{"compound": "Y2CoGa intermetallic", "space_group": "No. 225", "method": "DFT-r2SCAN", "remark": "the magnetic order is undecided", "magnetic moment per atom [Bohr magnetons per atom]": 0.34}